Within PET-OMAD-S (machine-learned potential), Au$_3$Ga$_2$Ba (space group P$\bar{3}$m1) is found to have a G$_{Hill}$ of 20.98 GPa, a modulus of elasticity (Hill average) of 57.18 GPa, a Γ-point frequency of the computational cell's topmost phonon branch of 171.5 cm⁻¹, a Poisson's ratio (Hill) of 0.363, a polycrystalline P-wave velocity of 2.966 km s⁻¹ and a shear sound speed (polycrystalline) of 1.377 km s⁻¹.
Neutral Cu in an interstitial position in MoTaSe$_3$Te (space group P3m1) (supercell of 24 atoms) was studied in r2SCAN meta-GGA, where its D(E) averaged from about 0.4 eV below to about 0.4 eV above E$_F$ equals 0.395 states/eV per atom.
Within DFT-LDA, Cd substituting for Sn in Cu3Sn (space group P63/mmc) (1 in 6) is found to have a D(E) averaged from about 0.4 eV below to about 0.4 eV above E$_F$ of 0.285 states/eV per atom.
A neutral Sb vacancy (site 3 of 4) in ordered Ga$_{0.8}$Al$_{0.2}$P$_{0.2}$Sb$_{0.8}$ (space group Cm) (relative to the pure elements, supercell of 30 atoms) was studied in DFT-LDA (remark: doubtful: it includes the strain energy of another functional's geometry), where its formation energy E$_f$ equals 3.06 eV.
a marcasite-type CuSe$_2$(010) slab (film 9.3 angstroms in thickness) was studied in r2SCAN+rVV10 (remark: doubtful: it includes the strain energy of another functional's geometry), where its surface energy γ equals 0.44 J/m2.
Within DFT (PBE), a PtMg$_2$Si(10$\bar{1}$0) slab (space group P6$_3$/mmc) (film 7.4 angstroms in thickness) is found to have an electron work function of 3.58 eV.
Within DFT (PBE), the (010) surface of Ba2AlAs (space group Amm2) (7.6 Å film) is found to have an average nearest-neighbor distance ⟨d$_{NN}$⟩ of 3.024 Å, an extent of the slab's atomic coordinates along the surface normal of 5.179 Å and a minimum distance between any two atoms of 2.610 Å.
a wurtzite MgTe(10$\bar{1}$0) slab (film 12.0 angstroms in thickness) was studied in DFT (PBE), where its ionisation energy equals 5.81 eV.
a ZnSe(110) slab (film 6.0 angstroms in thickness) was studied in DFT (PBEsol), where its surface energy γ equals 0.45 J/m2. As measured, it has a surface energy of 0.6 J/m² ((110) face, fracture energy, fracture experiments).
TaCu$_3$Se$_2$S$_2$ (space group Cmm2) was studied in DFT (PBEsol), where its average distance from Se to its 4 nearest neighbors equals 2.448 Å.
Within PET-OMAD-S+D3(BJ) (machine-learned potential), a RbCsSe(100) slab (space group P4/nmm) (film 8.6 angstroms in thickness) is found to have a surface energy γ of 0.36 J/m2.
Sn substituting for Ga in InGaN2 (space group P3m1) (1 in 9) was studied in DFT (PBE), where its energy of substitution equals 1.36 eV.
The (100) surface of Ti2GeSi3 (space group C2) (8.4 Å film) was studied in WC, where its D(E) averaged from about 0.2 eV below to about 0.2 eV above E$_F$ equals 0.485 states/eV per atom.
Within PBE+D3(BJ), As on the S site (site 1 of 4) in ordered In$_{0.5}$Ga$_{0.5}$S$_{0.5}$Se$_{0.5}$ (space group P3m1) (As doping level: 8.33%) is found to have a calculated largest energy gap near the Fermi level of 0.222 eV and a calculated HOMO-LUMO energy gap ΔE$_{HL}$ of 0.000 eV.
A neutral N self-interstitial in Hf$_2$N$_2$O (space group I4/mmm) (supercell of 25 atoms) was studied in r2SCAN meta-GGA (remark: doubtful), where its max. atomic spin moment m$_s$ equals 0.442 μB.
a WP(11$\bar{2}$0) slab (space group P$\bar{6}$m2) (film 6.4 angstroms in thickness) was studied in DFT (PBEsol), where its D(E) averaged from about 0.2 eV below to about 0.2 eV above E$_F$ equals 0.595 states/eV per atom.